DFT results

Q: What does r²SCAN give for MnCo2 (P-3m1)?
A: The volume is 11.6 Å3/atom.

Task: estimate the r²SCAN result for orthorhombic NaV7O8 (Fmm2, No. 42).
Answer: net magnetization 0.00 μ_B/atom

Task: estimate the r²SCAN result for tetragonal Ba3Hf2Ta2O12 (P-4m2, No. 115).
Answer: volume 14.4 Å3/atom

Task: estimate the r²SCAN+D4 result for triclinic Hg4AlBr4 (P-1, No. 2).
Answer: density ρ 6.82 g/cm³

Q: What does GGA-PBE give for CoAlF6 (Fm-3m) (no spin)?
A: The shear modulus μ is 68 GPa and the E is 171 GPa.

Task: estimate the r²SCAN result for monoclinic NaPr2OsO6 (P2_1/c, No. 14).
Answer: density ρ 7.43 g/cm³ and energy above the convex hull of competing phases -37 meV per atom

Task: estimate the GGA-PBE result for pyrite-type ZnSe2 (Pa-3).
Answer: volume 21.5 Å3/atom

Task: estimate the the free ion's multiplets result for La2EuO3I3 (Pmmn).
Answer: theoretical free-ion effective moment per f ion at 300 K 3.1 μ_B

Task: estimate the r²SCAN+U+rVV10 result for tetragonal Ra2MnNbO6 (I4/mmm, No. 139).
Answer: theoretical bandgap energy 1.17 eV

Task: estimate the r²SCAN+rVV10 result for orthorhombic ordered Ge0.5Si0.5S2 (I222, No. 23).
Answer: ΔEf -0.55 eV atom⁻¹

Task: estimate the r²SCAN+rVV10 result for orthorhombic Cs2AgF6 (Cmc2_1, No. 36).
Answer: theoretical Eg^dir 0.72 eV

Q: What does r²SCAN give for hexagonal Mn5As3 (P6_3/mcm, No. 193)?
A: The site magnetic moment (max.) is 3.91 μ_B, the magnetization is 0.37 T, the absolute spin polarisation at the Fermi level is 10 % and the min(E_non-FM) − EFM is -118 meV per magnetic atom.